Computed values

Formula, Case, Method, Remark, Lower limit of log10 of the uptake rate on H-covered Ru over that on SiO2 (150 °C), Lower limit of log10 of the uptake rate on H-covered Ru over that on SiO2 (250 °C), Upper limit of log10 of the uptake rate on H-covered Ru over that on SiO2 (150 °C), Upper limit of log10 of the uptake rate on H-covered Ru over that on SiO2 (250 °C)
"Ru(0001), with a full layer of H in fcc hollows versus amorphous SiO2 with 4.1 OH per nm²", "initial uptake of HfCl4 after the inhibitor (dimethylamino)trimethylsilane (100 Pa; a full layer wherever it stays), precursor partial pressure 10 Pa", transition-state theory on rev-vdW-DF2//r²SCAN+rVV10 (no better than guessing on published processes), "this method missed its lab check on sticking probabilities; first steps on ideal surfaces, not a film's selectivity; one patch of a glass that a learned potential made; the limits are for a further step that takes 1 s or no time; the slab has a lower form; this approach missed its lab check on selectivity; uptake on SiO2 may be too high", -1.6, -3.6, 3.0, 2.6